Within r2SCAN, Co3Pd5 (P4/mmm) (-1.5% biaxial strain in the (001) plane) is found to have a theoretical band gap E_g of 0.0 eV. V2SnO6 (C2/c) (on the lattice of Ta2SnO6) was studied in HSE06, where its theoretical band gap E_g equals 1.7 eV.